## LiVMoO6 (Cm)
HSE results
calculated minimum direct band gap: 4.21 eV
calculated E_g (with SOC): 4.16 eV

## monoclinic ZrCrAgS₄ (P2/m)
HSE results
calculated minimum direct band gap: 1.36 eV